Calculated properties

| Formula | Space group | Case | Theory | Remark | Formation energy E_f [eV] |
|---|---|---|---|---|---|
| Ti6PdIn | #200 | Vac_Pd^× defect, supercell size: 32 atoms, reference: pure elements | r2SCAN | - | 4.4 |
| Nb2Cr | #139 | B_i^× defect, supercell size: 27 atoms, chemical potential limit: Nb-rich | LDA | doubtful: it includes the strain energy of another functional's geometry | -0.3 |
| Hf2CrIn | #123 | Vac_Cr^× defect, supercell size: 32 atoms, reference: pure elements | PBEsol | - | 1.1 |
| Ta4IrC2 | Cmcm | neutral Ta-on-Ir antisite, 42-atom cell, from the pure elements | BEEF-vdW | doubtful: it includes the strain energy of another functional's geometry | 2.3 |
| ScHf5N6 | #12 | Vac_Hf^× defect (site 3 of 3), supercell size: 36 atoms, reference: pure elements | PET-OMat-S (machine-learned potential) | - | 2.2 |
| GST124 | #55 | Sb_Ge^× defect, supercell size: 28 atoms, reference: pure elements | rev-vdW-DF2 | - | 0.2 |
| PuCo2Si2 | #69 | Vac_Si^× defect, supercell size: 30 atoms, reference: pure elements | PBEsol | - | 3.8 |
| MgTa3B8 | #191 | H_i^× defect, supercell size: 48 atoms, reference: pure elements | PET-OMat-S (machine-learned potential) | - | 1.1 |